DFT results

When the isolated neutral Mg–Si diatomic system (lowest state found, referenced to the free atoms) is calculated with scalar-relativistic CCSD(T) (remark: not checked against measurements), the interaction energy ΔE_int at 0.8 Å is 104.0 eV, the interaction energy ΔE_int at 0.9 Å is 67.37 eV, the interaction energy ΔE_int at 1 Å is 45.88 eV, the interaction energy ΔE_int at 1.1 Å is 32.55 eV, the interaction energy ΔE_int at 1.2 Å is 23.76 eV and the interaction energy ΔE_int at 1.3 Å is 17.60 eV. When HF adsorbed at 0.6 nm⁻² on fluorinated bixbyite In2O3(111) bearing 3.4 bridge-bonded F per nm² (1.78 nm² slab cell) is calculated with r²SCAN+rVV10 (remark: from a provisional projection), the average In-O back-bond ICOHP before surface modification (bonds that stay intact, surface In that receives 1 added F) is -3.72 eV and the final-state average ICOHP of the unbroken back bonds to O of surface In atoms having 1 added F neighbors is -3.36 eV. We ran DD-PBE0 on HSE06 geometries on a C_Al center in aluminum nitride (charge +2, spin 1/2, about Cs symmetry, nucleus: Al with 4 N at 1.88 to 1.90 Å, 3.37 Å from the atom with the most spin) and found that its ²⁷Al nuclear quadrupole coupling constant (NQCC) is 1.81 MHz and its net spin within the atom's Voronoi cell is -0.001 electrons. We ran r²SCAN+rVV10 on single Mg adatom on a free-standing pristine 1H-MoSe2 monolayer (at the highest point of the minimum-energy path through the sheet) (remark: the saddle is unconfirmed) and found that its normal distance to the central plane of the 2D layer is 0.61 Å, its Q_B(Mg) is 1.60 e, its Mg magnetic moment (Hirshfeld) is 0.08 μ_B, its total spin moment of the cell is 2 μ_B, its nearest-neighbour Mg–Se distance is 2.32 Å and its nearest-neighbour Mg–Mo distance is 2.57 Å. When a Zn atom (neighbours O at 1.88, 1.92, 1.98 and 2.18 Å; nearest metal In at 3.00 Å; 1.92 Å from the defect) at an O vacancy (charge +1; the missing O was bonded to 1 In and 3 Zn; nearest metals Zn at 1.9 Å, Zn at 2.0 Å, In at 2.2 Å, Zn at 2.4 Å and Ga at 3.4 Å) in glassy InGaZnO4 is calculated with LAK on r²SCAN geometries (remark: a learned potential made the glass; it may ionize in a larger cell; this form is never the stable one in HSE06), the atomic s spin population ρ_s in the PAW sphere is 0.007 electrons, the p-electron spin moment of the atom within its PAW sphere is 0.005 electrons and the net spin of d character in the atom's projector augmented-wave sphere is 0.003 electrons. When a Zn atom (bonded to 4 O; 3.75 Å from the defect) at an O vacancy (charge 0; the missing O was bonded to 1 In and 3 Zn; nearest metals In at 1.7 Å, Zn at 1.7 Å, Zn at 1.7 Å, Zn at 2.6 Å and Zn at 3.3 Å) in amorphous indium-zinc oxide (1:1 In:Zn) is calculated with HSE06 on r²SCAN geometries (remark: such values missed their lab check; a learned potential made the glass), the ⁶⁷Zn quadrupole coupling constant (C_Q) is -19.7 MHz. When CH3NC(CH2)N(ads) on RuAl(100) with Al termination is calculated with r²SCAN+rVV10//rev-vdW-DF2 (remark: the same calculation in rev-vdW-DF2 missed its lab check), the formation energy w.r.t. CH4(g) + NH3(g) + H2(g) is 2.50 eV. When an atomic P overlayer on Si-terminated IrSi(011), with axes b < a < c (slab cell with a surface area of 1.57 nm²) is calculated with rev-vdW-DF2 (remark: the surface itself rearranges), the electron work function at a surface coverage of 16.5 nm⁻² is 4.70 eV and the mean Bader charge per adsorbate at 16.5 per nm² is -0.07 e. When gaseous Zn(NEtMe) (name: (ethylmethylamido)zinc) is calculated with ωB97M-V without VV10//ωB97X-D3(BJ) (remark: not checked against measurements), the isotropic static electronic polarizability is 12.6 Å3. When SF⁺ formation from gas-phase SFBr (e⁻ + SFBr → SF⁺ + Br + 2e⁻) is calculated with r²SCAN-D4//ωB97X-D3(BJ) (remark: not checked against measurements), the minimum energy thermochemically required for the reaction at 0 K is 12.41 eV. When an In atom (neighbours O at 2.11, 2.12, 2.18, 2.19, 2.29 and 2.44 Å; nearest metal Ga at 2.97 Å; 2.44 Å from the defect) at an O vacancy (charge +1; the missing O was bonded to 1 In and 3 Ga; nearest metals Ga at 1.6 Å, Ga at 1.8 Å, Ga at 2.3 Å, In at 2.4 Å and Ga at 3.2 Å) in amorphous indium gallium zinc oxide with an atomic ratio of In:Ga:Zn = 1:3:2 is calculated with HSE06 on r²SCAN geometries (remark: a learned potential made the glass; this form is never the stable one in HSE06), the atomic s spin population ρ_s in the PAW sphere is -0.002 electrons, the p-electron spin moment of the atom within its PAW sphere is -0.001 electrons and the net spin of d character in the atom's projector augmented-wave sphere is 0.000 electrons. We ran r²SCAN-D4//ωB97X-D3(BJ) on the gas-phase dissociation Si(CH2tBu)Cl3 → Si(CH2tBu)Cl2 + Cl (remark: not checked against measurements) and found that its dissociation energy at 0 K is 4.61 eV. When an In atom (neighbours O at 2.01, 2.11, 2.22, 2.34 and 2.37 Å; nearest metal Ga at 2.94 Å; 2.32 Å from the defect) at an O vacancy (charge +1; the missing O was bonded to 3 In and 1 Ga; nearest metals Ga at 1.9 Å, In at 2.3 Å, In at 2.6 Å, In at 2.6 Å and Ga at 3.2 Å) in amorphous indium gallium zinc oxide with an atomic ratio of In:Ga:Zn = 1:4:1 is calculated with LAK on r²SCAN geometries (remark: not checked against measurements; a learned potential made the glass; the isotropic part lacks core polarization; this form is never the stable one in HSE06), the isotropic hyperfine interaction with the indium-115 nucleus is 635 MHz, the principal hyperfine parameter A_ii of ¹¹⁵In (smallest in magnitude) is 614 MHz, the intermediate-magnitude principal value of the ¹¹⁵In hyperfine tensor is 617 MHz and the largest-magnitude principal value of the ¹¹⁵In hyperfine tensor is 676 MHz. We ran LAK + Boltzmann transport with a constant mean free path on trigonal platinum dibismuthide (#157) (crystal structure from r2SCAN) (remark: not checked against measurements; without dispersion, so weakly bound layers or chains may lie too far apart) and found that its transverse orbital magnetoresistance Δρ/ρ at Bλ = 100 T nm (averaged over three axes) is 3.9 %, its transverse orbital magnetoresistance Δρ/ρ at Bλ = 1000 T nm (averaged over three axes) is 80 %, its orbital Δρ/ρ (B ∥ I, three-axis average, Bℓ = 100 T nm) is 1.6 % and its orbital Δρ/ρ (B ∥ I, three-axis average, Bℓ = 1000 T nm) is 32 %. When the short-circuited ZrB2(0001)/Pca2_1-Hf0.5Zr0.5O2(001)/ZrB2(0001) heterostructure with each electrode terminated by its B plane (8 cation planes thick, ordered alloy, AlB2-type ZrB2 strained to fit the film, abrupt single-domain model, polarization counted from cubic fluorite, planes counted from the interface that the polarization points away from) is calculated with r²SCAN+rVV10 (remark: not checked against measurements), the DOS at the Fermi level in cation layer 7 is 0.0018 per eV per cation and the DOS at the Fermi level in cation layer 8 is 0.044 per eV per cation. We ran DFT-PBEsol on o-ZrO2:Ce (Pca2₁, 6.25% of cations) with the dopants filling successive neighbouring cation planes stacked along [010] (zero stress, Zr30Ce2O64 supercell, single domain, axis 1 ∥ long axis, axis 3 ∥ P (fluorite reference)) (remark: not checked against measurements) and found that its C11 is 354 GPa, its C22 is 369 GPa, its C33 is 355 GPa, its C23 is 126 GPa, its C13 is 113 GPa and its C12 is 145 GPa.